Computed values

Compound & Symmetry & Case & Functional & Result \\
\hline
TiGeSi & F222 & - & TM & density of states within about 0.2 eV of the Fermi energy 0.366 states/eV per atom \\
PdSbAs & Pmn21 & - & PBEsol & lowest Γ-point phonon frequency excluding acoustic modes (imaginary reported as negative) 78.70 cm-1 \\
CaIr2Nb2 & I4/mmm, #139 & - & HSE06 & elastic stiffness constant C33 227.8 GPa; elastic stiffness constant C44 49.81 GPa; isotropic Poisson ratio (VRH) 0.339; isotropic aggregate V_P 4.931 km s⁻¹; transverse acoustic velocity v_T in polycrystalline form 2.432 km s⁻¹; Debye temperature from elastic constants 297.6 K \\
AgBa2Cd2CuS5 & Cm, #8 & +2.25% biaxial strain in the (001) plane, other dimensions held & HSE06 & mean nearest-neighbour (NN) spacing 2.614 Å; minimum first-shell coordination distance d_min of Cu 2.321 Å; distance from copper to the furthest atom in its first coordination sphere 2.359 Å \\